Calculated properties

In4AlAs5 (I-4m2), (001) surface
functional: r²SCAN
specific surface energy: 0.76 J m-2

Ca<sub>4</sub>P<sub>2</sub>O (213) (I-42d)
functional: r²SCAN+rVV10
remark: perhaps lowered by a distortion
specific surface energy: 0.79 J m-2

Ta<sub>2</sub>PtSe<sub>7</sub> (201) (C2/m)
functional: r²SCAN+rVV10
specific surface energy: 0.29 J m-2

Be<sub>4</sub>As<sub>2</sub>O (101) (I-42d)
functional: r²SCAN+rVV10
specific surface energy: 0.63 J m-2

NaSr3SiS3 (Pban), (010) surface
functional: r²SCAN
specific surface energy: 0.41 J m-2

Bi2TeS2 (R3m), (0001) surface
functional: r²SCAN+rVV10
specific surface energy: 0.18 J m-2

ordered Sn<sub>0.1</sub>Si<sub>0.9</sub> (210) (I-4)
functional: r²SCAN
specific surface energy: 1.53 J m-2

InAl4N5 (P21), (101) surface
functional: r²SCAN
specific surface energy: 2.42 J m-2

Cs2NH2 (C2), (010) surface
functional: r²SCAN+rVV10
specific surface energy: 0.11 J m-2

SnP<sub>2</sub>N<sub>4</sub> (201) (Cmm2)
functional: r²SCAN+rVV10
remark: may be polar
specific surface energy: 1.63 J m-2

Ba<sub>12</sub>PbZn<sub>12</sub>ZrS<sub>28</sub> (121) (I4/m)
functional: r²SCAN
specific surface energy: 0.51 J m-2

CaInPTe (P63mc), (10-10) surface
functional: r²SCAN+rVV10
remark: may be polar
specific surface energy: 0.87 J m-2

Ca11LaCd10As9Se9 (Cm), (010) surface
functional: r²SCAN+rVV10
specific surface energy: 0.84 J m-2

MgBeSi<sub>2</sub>N<sub>4</sub> (100) (I-4)
functional: r²SCAN
specific surface energy: 2.80 J m-2

Ba<sub>2</sub>BiI (0001) (R-3m)
functional: r²SCAN
specific surface energy: 0.26 J m-2

SrCuScS3 (Cmcm), (132) surface
functional: r²SCAN
specific surface energy: 0.70 J m-2